[optB88-vdW//rev-vdW-DF2] surface reaction NiCl₂(ads) + SiCl₃(ads) → NiCl(ads) + SiCl₄(ads) on Ni/Si-terminated NiSi(111) (remark: this method puts whole depositions too far uphill): reaction energy at infinite separation of the adsorbed species = 0.76 eV
[optB88-vdW//rev-vdW-DF2] dissociation of adsorbed SiH₂Cl into adsorbed SiH₂ and Cl on Ru(0001) (remark: not checked against measurements): reaction energy at infinite separation of the adsorbed species = -0.55 eV
[rev-vdW-DF2] dissociation of adsorbed HCN into CH* and N* on Si-terminated NbSi₂(10-12) (remark: not checked against measurements; the surface itself rearranges): reaction energy at infinite separation of the adsorbed species = -0.70 eV
[rev-vdW-DF2] surface reaction SiCl₃I* → SiCl₂I* + Cl* on the Si-terminated IrSi(011) surface (axes b < a < c) (remark: not checked against measurements): reaction energy at infinite separation of the adsorbed species = -1.77 eV